First-principles data

When a surface Hf atom (bonded to 5 F and 4 O; 2.1 Å below the surface's top heavy atom; one of 3 alike) of F-terminated m-HfO₂(-111) (18.3 F nm⁻²) is calculated with PBEsol ΔSCF on r2SCAN+rVV10 geometries (remark: its lab check passed, but had no case like this; the surface is metastable, as it has a lower form; less sure for a transition metal in a compound), the ΔBE(Hf 4f7/2) vs. the substrate peak is 1.28 eV.

When the intrinsic stacking fault on (111) in Si [Fd-3m] (with 2×10²⁰ free electrons per cm³) is calculated with HSE06 on r2SCAN geometries (remark: not checked against measurements), the planar fault energy is 55.1 mJ/m².